With HSE06, we obtain for Li5CuSi3O9 (space group P21) a calculated Eg of 3.94 eV.

Calculations on ThCr2Si2-type LuIr₂Si₂ (space group I4/mmm, tetragonal) with r2SCAN yield an E_f of -1.12 eV per atom.

With r2SCAN+U+rVV10, we obtain for NiCr2O7 (space group P21) an E_f of -1.48 eV per atom.

Calculations on the (11-20) surface of Tl3AsSe3 (space group R3m) with r2SCAN+rVV10 yield a surface energy σ of 0.38 J/m².

Calculations on Na₂SbAsTe₄ (space group P2/m, monoclinic) with HSE06 yield a calculated Eg of 0.86 eV.

Calculations on the (2 1 3) facet of Ti₃NbTc₄ (space group I4/mmm, tetragonal) with r2SCAN yield a surface energy σ of 3.00 J/m².

Calculations on ScGaB (space group P6̄m2, hexagonal) with r2SCAN yield an E_f of -0.55 eV per atom.

Calculations on ScTiN (space group P3̄m1, trigonal) with r2SCAN yield a V/N of 14.1 A^3/atom.

Calculations on ScMg₂Ni (space group P4mm, tetragonal) with r2SCAN yield a B0 of 58 GPa.

Calculations on CsNaSr₂Ru₆As₆ (space group P4mm, tetragonal) with r2SCAN+rVV10 yield a V/N of 21.4 A^3/atom.

With r2SCAN+rVV10, we obtain for Cs₂Co₃Sb₃ (space group P6₃/mcm, hexagonal) an E_f of 0.07 eV per atom.

With r2SCAN, we obtain for Ta₂Nb₃Ni₁₇TlSb₂ (space group P4/mmm, tetragonal) a V/N of 14.0 A^3/atom.